Calculated properties

Within PBE, YScInN3 (space group P3m1) is found to have a min. optical phonon freq. at Γ (imag. as negative) of 98.05 cm⁻¹.
hexagonal K3Sb was studied in revPBE, where its min. optical phonon freq. at Γ (imag. as negative) equals 36.06 cm⁻¹.